Computed values

At the RPBE level, Zr lattice diffusion in bcc Mo (remark: the same calculation in r2SCAN missed its lab check) shows a diffusion barrier of the Zr_MoV_Mo pair of 1.30 eV.